Simulation summary

[transition-state theory on HSE06-D3(BJ)//r²SCAN+rVV10] otherwise adsorbate-free Si(001)-(2×1), reaction SiH2* → Si* + H2(g) (elimination from an adsorbed fragment; the group's H leaves with one of its own H atoms) bridging the two atoms of one dimer (Si and Si), lateral cell area of 2.36 nm² (remark: not checked against measurements; a higher saddle may lie on the way): log10 of the rate constant of crossing the barrier in s⁻¹ (400 °C) = 1.7, log10 of the rate constant of crossing the barrier in s⁻¹ (600 °C) = 4.7, log10 of the rate constant of crossing the barrier in s⁻¹ (800 °C) = 6.6, log10 of the rate constant of crossing the barrier in s⁻¹ (1000 °C) = 7.9